| Formula | Space group | Case | Functional | Remark | Result |
|---|---|---|---|---|---|
| gas-phase dissociation NiH(iPr-amd) → NiH + iPr-amd | - | iPr-amd: N,N'-diisopropylacetamidinato | ωB97M-V//ωB97X-D3(BJ) | not checked against measurements | D_0 2.95 eV |
| gaseous ZnMe(OH) | - | name: hydroxo(methyl)zinc | binary-encounter-Bethe (BEB) theory on G0W0 levels//ωB97X-D3(BJ) | not checked against measurements | Maxwellian electron-impact ionization rate coefficient at T_e = 2 eV 1.4e-16 m³/s; Maxwellian electron-impact ionization rate coefficient at T_e = 3 eV 1.3e-15 m³/s; Maxwellian electron-impact ionization rate coefficient at T_e = 5 eV 9.2e-15 m³/s; Maxwellian electron-impact ionization rate coefficient at T_e = 10 eV 5.1e-14 m³/s |
| bare Ge(100), with buckled dimers (p(2×2)) | - | Co atom (bonded to 5 C and Co) of intact adsorbed dicobalt hexacarbonyl tert-butylacetylene, coverage 0.78 per nm² | r²SCAN ΔSCF on r²SCAN+rVV10 geometries | its lab check passed, but had no case like this; partly dissociated, with a bond stretched by over 18%; its calibration, in a metal, may not carry over; less sure for a transition metal in a compound | E_B(Co 2p3/2) (adsorbate-free surface E_vac = 0, calibrated to one experimental line) 785.53 eV |
| gaseous RhI4 | - | name: rhodium tetraiodide | G0W0@ωB97X-D3(BJ)//ωB97X-D3(BJ) | not checked against measurements | electron binding energy of occupied level 7, numbered downward from the highest with degenerate levels taken together 9.4 eV; electron binding energy of occupied level 8, numbered downward from the highest with degenerate levels taken together 9.4 eV; electron binding energy of occupied level 9, numbered downward from the highest with degenerate levels taken together 9.5 eV; electron binding energy of occupied level 10, numbered downward from the highest with degenerate levels taken together 10.3 eV; electron binding energy of occupied level 11, numbered downward from the highest with degenerate levels taken together 10.5 eV; electron binding energy of occupied level 12, numbered downward from the highest with degenerate levels taken together 10.6 eV |
| hexagonal GaN | - | Al dopant on a Ga site neighboring a Mn dopant on a Ga site, charge -1, spin 5/2, about C1 symmetry, nucleus: Ga with 4 N at 1.91 to 1.96 Å, 3.18 Å from the atom with the most spin | HSE06 hybrid DFT | the isotropic part lacks core polarization | smallest-magnitude principal value of the ⁶⁹Ga hyperfine tensor 7.22 MHz; intermediate-magnitude principal value of the ⁶⁹Ga hyperfine tensor 7.95 MHz; principal value of A(⁶⁹Ga) with the greatest magnitude 9.43 MHz |
| bare Ni(111) | - | ordered monolayer of the alkyne C10H18 (R-C≡CH → RCC* + ½ H2, R = octyl), 5.5 molecules per nm², 2 per cell | optB88-vdW on rev-vdW-DF2 geometries | not checked against measurements; uncertain by about 0.2 μB | change in the ferromagnetic slab's spin magnetic moment on monolayer formation -1.2 μB per molecule |
| uncoated AlN(101̄0) substrate | - | ordered monolayer of the phosphonic acid C12H27O3P (R-PO(OH)2 → RPO3H* + H*, R = dodecyl, H* on a surface anion), areal density 4.32 nm⁻², 2-molecule supercell | optB88-vdW on rev-vdW-DF2 geometries | this kind of calculation missed its lab check; such changes were mostly too negative; protons moved, so the layer isn't quite the equation's product; the molecules pull a cation off the surface, and may etch it | Φ_coated − Φ_uncoated (step in E_vac at zero band bending) -0.76 eV |
| initially bare Si(100), with buckled dimers (p(2×2)), then modified (added HBr: 6.8 per nm²) | - | recoil ejection of SiHBr2 from the surface, kick along the outward normal to the group SiHBr2 as a whole, which has 1 Si-Si bond to the surface and whose Si lies 1.29 Å below the highest atom, 1.18 nm² cell at 0 K | RPBE on r²SCAN geometries | the same calculation in r2SCAN missed its lab check on differences between elements' cohesive energies | unrelaxed binding energy of SiHBr₂ (cost of removal as a neutral unit, all atoms fixed) 1.93 eV |
| amorphous InGaZnO4 (cooled at 270 K/ps) | - | O atom (bonded to 1 In and 3 Zn; 3.21 Å from the defect) at an O vacancy with one H 4.0 Å away (charge -1; as H on metal; the missing O was bonded to 2 In and 1 Ga; the metals nearest to the vacant site are Zn at 1.7 Å, In at 2.0 Å, In at 2.5 Å, Zn at 3.0 Å and Ga at 3.5 Å) | r2SCAN meta-GGA | not checked against measurements; a learned potential made the glass; it may ionize in a larger cell; metals trap two of the electrons, and in HSE06 such forms are almost never as stable as charge +1; without the cell's charged background, about 0.2 eV higher per unit of positive charge; with the core hole its sign may differ | initial-state O 1s core-level binding energy shift relative to the O average in the defect-free film -0.32 eV; initial-state oxygen 1s core-electron binding energy minus that of the same atom without the defect -0.27 eV |
| α-cristobalite SiO2(101) with 4.9 single silanols per nm² | - | reaction O-Mg(C5H5)* + N2H4 → O-Mg(NHNH2)* + CpH (co-reactant's ligand exchange; following O-H* + MgCp2 → O-Mg(C5H5)* + CpH; the grafted Mg is bonded to one O and one OH of the surface), 1.63 nm² cell | HSE06-D3(BJ)//r²SCAN+rVV10 with a ωB97M-V cluster correction | not checked against measurements; other bonds change too | energy of reaction ΔE_r (reactants and products both separated) 0.19 eV; reaction energy from isolated reactants to adsorbed products (before desorption) -0.53 eV; gaseous product desorption energy 0.73 eV |
| aminated monoclinic HfO2(001), with 3.8 bridging NH2 and 3.8 bridging OH per nm², then modified (NH2 replaced by Cl: 0.9 per nm²) | - | recoil ejection of HfCl from the surface, outward normal recoil of the entire HfCl group, E = 17.14 eV (5 Hf-O bonds to the substrate, Hf depth 2.54 Å from the topmost atom), 1.06 nm² lateral cell, 0 K, 1 trajectory, ejected fragment = kicked atoms + ligands carried along − any that split off | r²SCAN molecular dynamics | may be off, as the trajectory didn't conserve energy well | force opposing the fragment's departure at 13.3 fs 4.54 eV/Å; force opposing the fragment's departure at 26.8 fs 4.75 eV/Å; force opposing the fragment's departure at 43.3 fs 3.68 eV/Å; force opposing the fragment's departure at 58.3 fs 3.84 eV/Å; force opposing the fragment's departure at 77.8 fs 4.02 eV/Å; force opposing the fragment's departure at 97.3 fs 0.06 eV/Å |
| β-Ga₂O₃ (010) surface without adsorbates | - | surface Ga atom (bonded to 3 O, and to Cl of the adsorbate; 0.1 Å below the adsorbate-free surface's top heavy atom; one of 2 alike) beside the adsorbed product of the step TiCl4 → TiCl3* + Cl*, adsorbate coverage of 0.73 per nm² | HSE06 ΔSCF on r²SCAN+rVV10 geometries | its lab check passed, but had no case like this; the surface is metastable, as it has a lower form; the product may have lower forms | Ga 2p3/2 relative binding energy (substrate line set to zero) 0.64 eV |
| polar orthorhombic (Pca21) HfO2 with Gd on 6.25% of the cation sites and compensating vacancies on 1.56% of the O sites | - | (001) film at +1% biaxial strain, one quasi-random Hf30Gd2O63 cell, lowest unconstrained path found for polarization reversal in 32 formula units | DFT-LDA | not checked against measurements; the path passes a structure below both polar states | ferroelectric switching energy barrier 27.7 meV per formula unit |
| wurtzite ZnO | P6₃mc, hexagonal | Re dopant on a Zn site, charge +3, spin 1, about C3v symmetry, nucleus: Zn with 4 O at 1.95 to 2.09 Å, 3.46 Å from the atom with the most spin, mean of 3 alike | HSE06 hybrid DFT | the isotropic part lacks core polarization | smallest-magnitude principal value of the ⁶⁷Zn hyperfine tensor 3.83 MHz; intermediate-magnitude principal value of the ⁶⁷Zn hyperfine tensor 3.92 MHz; largest-magnitude principal value of the ⁶⁷Zn hyperfine tensor 5.05 MHz |
| initially adsorbate-free Cu(111) slab with I added at an areal density of 6.1 nm⁻² | - | recoil ejection of I from the surface, I knocked outward at 0° to the surface normal, no atom higher, 3 I-Cu bonds to the substrate, 0.66 nm² supercell at 0 K | r²SCAN molecular dynamics | this method missed its lab check on differences between elements' cohesive energies; may be off, as the trajectory didn't conserve energy well | threshold recoil energy 3.05 eV; ratio of threshold recoil energy to frozen-atom removal energy 1.07 |
| a single Zr adatom on bare NiSi(010), in the setting Pnma, whose b is the shortest axis | - | - | RPBE | the same calculation in r2SCAN+rVV10 missed its lab check on barriers; the adatom is metastable, as it's lower once it enters or rearranges the surface; it may sink or react before it hops; the thin slab distorts; the surface is metastable, as it has a lower form | surface migration energy by the hopping mechanism, easiest direction 1.654 eV |